Computed values

r2SCAN+rVV10 predicts that NaCl-type SnSb has a shear elastic modulus of 33 GPa and a Young modulus of 83 GPa.